{"compound": "CuHgSeBr", "space_group": "Pmma, No. 51", "method": "HSE06+D3", "net magnetic moment μ [μB per atom]": 0.00}